- cubic diamond (carbon), O_C center, charge -2: r²SCAN O–C distance to the 2 nearest C neighbors 1.37 Å, force constant k of the O–C stretch (2 nearest C atoms) 20.6 eV/Å², d(O–C) for the 3rd–4th nearest C atoms 2.12 Å, O–C stretching force constant for the 3rd to 4th nearest C atoms 9.9 eV/Å²